Simulation summary

formula; symmetry; system; functional; result
fcc cobalt(111) surface; -; 18.0 Å thick film; DFT-LDA; "density of states within about 0.2 eV of the Fermi energy 1.109 states/eV per atom; spin polarization near EF -67.72 %; maximum site-projected spin moment 1.684 μB; local orbital moment on the most magnetic species 0.084 μB"
Al5 Ir1 Ni2 Rh2(11-20) surface; R3m, No. 160; 4.2 Å thick film; DFT (PBEsol); density of states within about 0.2 eV of the Fermi energy 0.527 states/eV per atom
Au1 Ni1 Y1(001) surface; P2_1/c, No. 14; 6.8 Å thick film; DFT-LDA; density of states within about 0.2 eV of the Fermi energy 0.665 states/eV per atom
Sc3CoIn3Ge2; P-62m; (10-10) surface, 12.1 Å film; DFT (PBEsol); density of states within about 0.2 eV of the Fermi energy 0.562 states/eV per atom
Co1 Fe4(010) surface; Fmmm, No. 69; 4.0 Å thick film; DFT (PBEsol); "density of states within about 0.2 eV of the Fermi energy 1.076 states/eV per atom; maximum site-projected spin moment 2.679 μB"
Ba1 Sr2 Zn1(110) surface; P4/mmm, No. 123; 11.2 Å thick film; r2SCAN+SOC; density of states within about 0.2 eV of the Fermi energy 1.213 states/eV per atom
Mg3 Pd1 Zn1; C2/m, No. 12; -; r2SCAN+SOC; density of states within about 0.2 eV of the Fermi energy 0.275 states/eV per atom
Nb (niobium); Cccm, No. 66; (001) facet, 14.4 Å thick film; DFT (PBEsol); density of states within about 0.2 eV of the Fermi energy 1.090 states/eV per atom
NiBi; Cmcm; (100) surface, 7.4 Å film; MS-PBEl; density of states within about 0.2 eV of the Fermi energy 0.758 states/eV per atom
Co2 Fe2 Ni1(11-20) surface; R3m, No. 160; 6.2 Å thick film; HSE06 hybrid DFT; "density of states within about 0.2 eV of the Fermi energy 0.229 states/eV per atom; spin polarization near EF -13.37 %; maximum site-projected spin moment 3.322 μB"
Cu2 Mg4 Zn1(0001) surface; R-3m, No. 166; 14.1 Å thick film; HSE06 hybrid DFT; density of states within about 0.2 eV of the Fermi energy 0.317 states/eV per atom
As2 Ge1 Ni5(001) surface; Immm, No. 71; 11.2 Å thick film; HISS; density of states within about 0.2 eV of the Fermi energy 0.336 states/eV per atom
Pt3Ga; -; (101) film, about 9 Å thick, with Pd for the outermost Pt; r2SCAN meta-GGA; density of states within about 0.2 eV of the Fermi energy 0.644 states/eV per atom
Rh3 W1(10-10) surface; P6_3/mmc, No. 194; 9.4 Å thick film; HSE06 hybrid DFT; density of states within about 0.2 eV of the Fermi energy 0.596 states/eV per atom
Hf4 Rh3 Ru1(100) surface; I4/mmm, No. 139; 6.8 Å thick film; HISS; density of states within about 0.2 eV of the Fermi energy 0.611 states/eV per atom
beta-polonium(10-10) surface; -; 6.9 Å thick film; HSE06 hybrid DFT; density of states within about 0.2 eV of the Fermi energy 0.281 states/eV per atom